Simulation summary

According to r2SCAN meta-GGA, IrBiS (1 0 0) in Pca2$_1$, No. 29 (slab thickness = 9.2 Å) (remark: doubtful: the gap is so narrow that the bands may be crossed or inverted) has a calculated bandgap energy of 0.1 eV.